DFT results

With rev-vdW-DF2, we obtain for Ta(NH$_3$)F$_4$(ads) → Ta(NH$_3$)F$_3$(ads) + F(ads) on ε-TaN(10$\bar{1}$1) (N termination) (remark: this method puts whole depositions too far uphill) an energy of reaction with all species adsorbed separately of -0.53 eV. With r²SCAN+rVV10 with PBEsol's Born charges and ε∞, we obtain for a periodic (111) heterostructure of alternating SrTiO$_3$ and CaHfO$_3$ perovskite layers (3 and 1 cation planes in turn, stress-free, space group R3, pseudocubic axes a ≤ b ≤ c, single domain at 0 K and fixed strain) (remark: this method missed its lab check; the cell is polar, so this may be a frozen ferroelectric's response; omits the quantum motion that keeps real SrTiO3 non-polar) a ⟨ε$_s$⟩ of 74.5, an out-of-plane static relative permittivity of 69.2, a static ε$_r$ (E ∥ a) of 74.1, an ε$_b$(0) of 74.3 and a c-axis static κ of 75.0.